## an isolated pair of neutral Ne and Lu atoms, lowest electronic state found, relative to the separate atoms
scalar-relativistic ωB97M-V results
remark: not checked against measurements
interatomic potential at 0.25 Å: 6807.8 eV
interatomic potential at 0.3 Å: 4397.1 eV
interatomic potential at 0.35 Å: 2915.1 eV
interatomic potential at 0.4 Å: 2001.5 eV
interatomic potential at 0.45 Å: 1421.1 eV
interatomic potential at 0.5 Å: 1033.4 eV

## gaseous Rh(PF3), name: (trifluorophosphine)rhodium
ωB97X-D3(BJ) results
Rh–P distance: 2.097 Å

## a regular O atom near the interface of amorphous HfO2 on amorphous In3GaZn2O8, 2.1 Å into the amorphous HfO2 from interface 2, total charge +1, reaction: O-H → H on another O, sought towards the channel's middle
r2SCAN meta-GGA results
remark: one path at one site in one model; not checked against measurements
back-reaction barrier, Eb,rev: 0.47 eV

## the reaction Mo(cyclo[CCHCHCHCH])(CO)2(NO)* → Mo(CO)2(NO)* + cyclo[CCHCHCHCH]* on Mo(111)
optB88-vdW//rev-vdW-DF2 results
remark: the same calculation in rev-vdW-DF2 missed its lab check; the barrier may be far too high, as the path may not begin at the reactant's lowest pose; no saddle was found on the path
activation energy along the proposed path, from the adsorbed reactant: 0.42 eV

## gas-phase dissociative electron attachment e⁻ + IrH(chd) → Ir(chd) + H⁻, chd: 1,3-cyclohexadiene
r²SCAN-D4//ωB97X-D3(BJ) results
remark: not checked against measurements
reaction threshold energy from thermochemistry at 0 K: 3.04 eV

## gas-phase dissociative electron attachment e⁻ + SiH3Ph → SiH2Ph + H⁻
ωB97M-V//ωB97X-D3(BJ) results
remark: not checked against measurements
reaction threshold energy from thermochemistry at 0 K: 3.10 eV

## a 6-atom Rh cluster on a free monolayer of MoS2, with one top S in 16 missing, lowest flat-lying form
r²SCAN+rVV10 results
d_min(Rh-Rh) in the cluster: 2.45 Å
shortest bond length to surface S: 2.15 Å
net Bader charge of the cluster: 0.54 e
cluster-projected net spin moment, Hirshfeld scheme: 2.9 Bohr magnetons
adhesion energy of the cluster to the support, without cluster relaxation energy (positive = attractive): 11.99 eV

## amorphous In-Ga-Zn-O (In:Ga:Zn = 2:1:1), O atom (of a hydroxyl; neighbours In at 2.18 Å (which has 5 O), In at 2.28 Å (6 O), In at 2.38 Å (5 O); H at 0.977 Å; 0.98 Å from the defect) at interstitial H (charge +1; as a hydroxyl; nearest metals In at 2.6 Å, Ga at 2.6 Å, In at 2.7 Å, Ga at 2.8 Å and In at 2.8 Å)
r2SCAN meta-GGA results
remark: not checked against measurements; a learned potential made the glass; without the cell's charged background, about 0.2 eV higher per unit of positive charge; with the core hole its sign may differ
initial-state ΔBE(O 1s) vs. the O mean in the defect-free film: 1.18 eV
initial-state O 1s core-level binding energy shift relative to the same atom in the defect-free structure: 1.62 eV

## fluorinated monoclinic ZrO2(-111), with 18.0 F per nm², reaction Zr* + 4 F* + 4 HBr(g) → Zr vacancy + ZrBr4(g) + 4 HF(g) at a top Zr atom (originally bonded to already come out onto the surface, 6.4 Å from its site, and has 6 F), in a rebuilt form of the surface, 1.33 nm² cell
HSE06-D3(BJ)//r²SCAN+rVV10 results
remark: r2SCAN+rVV10 missed its lab check on which materials etch; the surface has many rebuilt forms, and lower ones may exist; the surface is metastable, as it has a lower form
overall reaction energy per atom removed: 2.86 eV

## amorphous TiO2 with 4.1 OH/nm², reaction MoCl5 → MoCl4* + Cl* (with one of the surface's O pulled off it and onto the Mo), 1.46 nm² cell, gas at 10 Pa
transition-state theory on optB88-vdW//r²SCAN+rVV10 results
remark: r2SCAN+rVV10 missed its lab check on sticking probabilities; a higher saddle may lie on the way; one patch of a glass that a learned potential made; other bonds change too
log10(k_−1/s⁻¹) for the reverse step at 250 °C: 5.8

## polar orthorhombic (Pca2_1) HfO2, Y on 12.5% of cation sites, Ti on 6.25% of cation sites, compensating O vacancies on 3.12% of O sites, stress-free, one quasi-random Hf26Y4Ti2O62 cell
r²SCAN+rVV10 results
remark: the polar phase is strongly distorted
V/N_cation: 33.48 Å3
mean displacement of the anions along the polar axis from the cubic fluorite positions: 0.213 Å

## single Pd atom adsorbed on Ni(111)
RPBE results
nearest-neighbour distance to Ni at the saddle point for the most facile hop: 2.43 Å
height above the topmost atom of the clean surface at the saddle point of the lowest-barrier hop: 1.99 Å
Bader charge at the saddle point of the lowest-barrier hop: -0.14 e
magnitude of the adatom's Hirshfeld magnetic moment (spin only) at the easiest hop's transition state: 0.21 Bohr magnetons

## tetragonal (P42/nmc) ZrO2 with Ce on 6.25% of the cation sites, clamped to the polar phase's (111) plane at +1% biaxial strain, in its own lowest orientation, one quasi-random Zr30Ce2O64 cell
DFT-LDA results
remark: the same calculation in r2SCAN+rVV10 missed its lab check
mean static relative permittivity at constant strain: 43.3
strain-clamped static relative permittivity normal to the film, c axis at about 55° to the normal: 34.8
lowest eigenvalue of the clamped static dielectric tensor: 21.0
intermediate principal static κ at fixed strain: 45.7
maximum principal value of the clamped static dielectric tensor (constant strain): 63.2

## coincidence interface of IrAl(110) with O-terminated α-quartz SiO2(0001), matched at 10:6 surface cells, rotated by 0°, SiO2 strained by 1.4% and -0.6%
r²SCAN+rVV10 results
remark: the same calculation in r2SCAN missed its lab check; an idealized interface; a lower structure may exist; the partner has distorted; the bare oxygen-rich face may have a lower form
adhesion energy: 5.55 J m-2
W_sep (each side retains its interfacial atoms): 6.69 J m-2

## amorphous Al2O3 with 7.2 OH per nm², reaction O-H* + APTES → O-Si(OEt)2(C3H8N)* + EtOH (APTES = (3-aminopropyl)triethoxysilane), 1.11 nm² cell, gas at 10 Pa
transition-state theory on r²SCAN+rVV10 results
remark: not checked against measurements; one patch of a glass that a learned potential made; the slab has a lower form
Ea,des of the gaseous product at 250 °C (Arrhenius): 0.90 eV
log10(ν_des / s⁻¹) of the gaseous product at 250 °C: 17.2
log10 k_des (k_des in s⁻¹) for the gaseous product at 250 °C: 8.5

## InGaZnO4 (space group P2/m), vacancy of Ga, Ga and Zn ordered in rows, charge 0, spin 1/2, about C1 symmetry, nucleus: O with 1 Zn at 1.99 Å and 3 In at 2.15 to 2.18 Å, 2.8 Å from the atom with the most spin
r²SCAN on HSE06 geometries results
remark: the state is in doubt
¹⁷O CQ: -0.99 MHz
atomic spin population (Voronoi partitioning): 0.023 electrons

## alpha-AlF3 (01-12), 5-fold coordinated site, reaction Al* + 3 F* + HCl(g) → Al vacancy + AlF2Cl(g) + HF(g) at a top Al atom (originally bonded to 5 F), 1.92 nm² cell
RPBE//r²SCAN+rVV10 results
remark: r2SCAN+rVV10 missed its lab check on which materials etch
overall reaction energy per atom removed: 3.43 eV

## amorphous HfO2 with 6.7 OH per nm², reaction [C4H9S]* + HfI4 → I* + [C4H9S]HfI3 at a full inhibitor layer of butanethiol (bound by BuSH + OH* → C4H9S* + H2O; 3.3 per nm²), 1.19 nm² cell
optB88-vdW//r²SCAN+rVV10 results
remark: not checked against measurements; from a constrained structure, not a true saddle; one patch of a glass that a learned potential made
transition-state level, with the zero of energy at the separated reactants: -0.66 eV
activation energy Ea referenced to the adsorbed state: 0.59 eV

## Al/Rh-terminated RhAl(110) with adsorbed AlF2I
detailed balance with unit sticking on r²SCAN+rVV10//rev-vdW-DF2 results
remark: the same calculation in rev-vdW-DF2 missed its lab check on binding energies; a pose with a barely broken bond is lower; some starts fell apart, so it may be short-lived
desorption rate constant at 200 °C, log10(k/s⁻¹): -6.0
desorption rate constant at 300 °C, log10(k/s⁻¹): -1.9
desorption rate constant at 400 °C, log10(k/s⁻¹): 0.9

## cubic CoSi (cobalt monosilicide) (space group No. 198), diffusion of interstitial F
RPBE + harmonic transition-state theory on rescaled r²SCAN geometries and vibrations results
remark: not checked against measurements; most of the impurity would be trapped at vacancies, so a measured diffusivity would be lower
log10 of the diffusion coefficient in m²/s at 100 °C: -13.3
log10 of the diffusion coefficient in m²/s at 400 °C: -10.2
log10 of the diffusion coefficient in m²/s at 800 °C: -8.7
diffusion Ea (local Arrhenius slope, 400 °C): 0.52 eV
log₁₀[D₀/(m² s⁻¹)] at 400 °C: -6.3

## otherwise H-terminated Ge(110), band of the scissor of AsH2 bonded to Ge (one mode per cell) at the reacting site after the step AsH3(g) → AsH2* + H* (at two bonded surface atoms (bare Ge and bare Ge)), 1.4 nm² cell
rev-vdW-DF2 results
remark: the product may have lower forms
harmonic wavenumber: 941 cm⁻¹

## bilayer SnSe2 in antiparallel alignment as it slides from the AbC AcB to the AbC BaC configuration, under a vertical pressure of 2 GPa, sites lettered from the bottom, anions in capitals
HSE06-D3(BJ) on r²SCAN+rVV10 geometries results
remark: not checked against measurements
change in electrostatic potential difference across the slab (vacuum above minus vacuum below): -64.0 mV
half the magnitude of the change in 2D out-of-plane polarization on switching: 0.283 pC/m

## La on Si's site in a stack of amorphous SiO2 between Ru(0001) electrodes with 1.1 more O per nm², 9.6 Å from the electrode's outer plane at interface 1, in the amorphous SiO2, at a site bonded to 4 O, 10.5×10¹³ per cm²
HSE06 hybrid DFT results
remark: one site in one model; a lone defect's would differ; includes a false magnetism of the electrode; far spins add noise; a hybrid's energy for a metal is a doubtful reference; not checked against measurements
formation energy at the electrode's Fermi level (against double hcp La and Si): 2.06 eV

## cubic IrAl (space group No. 221)
PBEsol on rescaled r²SCAN geometries results
remark: not checked against measurements
bulk ballistic G/A along [1-10] (T = 300 K): 0.321 ×10¹⁵ S/m²

## water-induced Si-C bond scission in the Si(OH)3-CH2SiH3 cluster model of SiC or SiCO in aqueous solution, 4 further explicit waters, in pure water, associative path
PBE0-D3(BJ)/SMD//B3LYP-D4 results
remark: this method missed its lab check
Gibbs energy of activation at 25 °C taken as the largest increase from the reactants or any preceding minimum: 171.9 kJ/mol
log10 of the Eyring rate constant per bond (s⁻¹) in pure water at 25 °C: -17.3

## gas-phase ligand exchange between ScCl3 and Si2H6 to form ScHCl2 and SiH3SiH2Cl
CCSD(T)//ωB97X-D3(BJ) results
remark: not checked against measurements
enthalpy change from reactants to products at 298 K: 140.8 kJ/mol

## Si(111) terminated with one H per outermost Si atom, etch step I2(g) → I (on its neighbour I) + I (on the site's own Ge), with the surface's Ge-I parted, which frees I2 (the first reaction of I2 near the Ge-Si back bond of (*Si)GeI3), 1.15 nm² cell
transition-state theory on RPBE//r²SCAN+rVV10 results
remark: r2SCAN+rVV10 missed its lab check on barriers; another bond may react more easily
common logarithm of the reaction frequency per free site in s⁻¹ at 25 °C, gas supplied at 1 Torr: -15.8
common logarithm of the reaction frequency per free site in s⁻¹ at 250 °C, gas supplied at 1 Torr: -8.1
common logarithm of the reaction frequency per free site in s⁻¹ at 600 °C, gas supplied at 1 Torr: -3.9

## bixbyite In2O3 (space group Ia-3), P on O's site, net spin 1 μB at charge +2 and 0 μB at charge +1
DD-r²SCAN results
remark: it has rearranged away from the named sites; one charge is never the lowest (negative U); the host also self-traps holes; such values missed their lab check
vertical emission energy for radiative hole capture at charge state +1: 1.20 eV
vertical excitation energy from the VBM to the defect level, initial charge state +2: 2.97 eV

## aqueous oxidation of the Si-H bond of Si(SiH3)(CH3)(OH)-H (a cluster model of silicon with carbon) by HO2⁻, 3 further explicit waters, etchant at 1 mol/L, multistep oxidation
DLPNO-CCSD(T)/CBS//B3LYP-D4 plus ωB97M-V/SMD solvation results
remark: this method missed its lab check
Gibbs energy of activation at 25 °C taken as the largest increase from the reactants or any preceding minimum: 53.8 kJ/mol
common logarithm of the transition-state theory (TST) rate per bond per second in 1 molar etchant at 25 °C: 3.4

## O dangling bond with a single Si back neighbor near the interface of an amorphous SiO2 film on monolayer MoS2, 1.5 Å into the amorphous SiO2 from interface 1
HSE06+D3(BJ) results
remark: one site in one model
net magnetic moment (spin only) in charge state -1: 0.00 Bohr magnetons
closest-neighbor bond length of the O atom, to H, charge state -1: 1.381 Å
IAO-based partial atomic charge on O at total charge -1: -0.98 e

## polar Pca2₁ HfO2 with cation-site fractions of 6.25% Si and 6.25% Ce, stress-free, one quasi-random Hf28Si2Ce2O64 cell
r²SCAN+rVV10 results
remark: not checked against measurements
a-axis lattice constant: 5.280 Å
unit-cell dimension along the b axis: 5.041 Å
unit-cell edge c: 5.053 Å

## beta-silicon nitride (space group No. 176), P_Si–B_Si, charge 0, C1 symmetry, local vibrational mode: the 2nd highest of 6, mostly of atoms other than the defect's P and B, in a phonon gap
HSE06 at r²SCAN's lattice results
remark: its lab check passed, but had no case like this
harmonic wavenumber: 824 cm⁻¹